At the DFT (PBE) level, Zn₃Sm (Cmcm, no. 63) shows a volume per atom of 19.7 Å³ per atom.

At the DFT (r2SCAN) level, KNiS2 (I-42d) shows a density of 2.89 g cm⁻³, a cohesive energy (E_coh) of 3.58 eV atom⁻¹ and a density of states at the Fermi energy of 0.096 per eV per atom.

According to DFT (r2SCAN), Pt₂CeSi (Cmcm, no. 63) has a relative gain in the moments on expanding the lattice by 1% in volume of 1.10 %.

According to r²SCAN+rVV10, In₄As₂Se₃ (Imm2, no. 44) has a volume per atom of 29.1 Å³ per atom.